Computed values

Ta2Rh3Zn (P-3m1) by r2SCAN => field gradient Vzz (Zn) -0.85 ×10²¹ V/m², field gradient's asymmetry (Zn) 0.00, quadrupole coupling size (Zn) 2.50 MHz, highest NQR line (Zn) 0.751 MHz
Ba2SrTe2 (P4/mbm) by r²SCAN+rVV10 => permittivity at 633 nm (ε1) 3.0, permittivity at 633 nm (ε2) 4.9
K3MnRh3S8 (R-3m) by r2SCAN => net moment 0.00 μB per atom
BaSrZnS3 (Pnma) by r²SCAN+rVV10 => nearest neighbours (Zn–S) 2.32 Å, nearest neighbours (Sr–S) 3.04 Å, nearest neighbours (Ba–S) 3.09 Å
Sr3Sn2O7 (I4/mmm) by r2SCAN => mean Bader charge (Sr) 1.62 e, mean Bader charge (Sn) 2.59 e, mean Bader charge (O) -1.44 e
LaNiB3O7 (Cmme) by r²SCAN+U => mean Bader charge (La) 2.27 e, mean Bader charge (Ni) 1.33 e, mean Bader charge (B) 2.43 e, mean Bader charge (O) -1.55 e
Bi2PoSe2 (R3m) by r²SCAN+rVV10 => electron mass (in the ab plane) 0.15 m_e, electron mass (along c) 0.26 m_e
Hf5CoSn3 (P63/mcm) by r2SCAN => mean Bader charge (Hf) 1.18 e, mean Bader charge (Co) -1.47 e, mean Bader charge (Sn) -1.48 e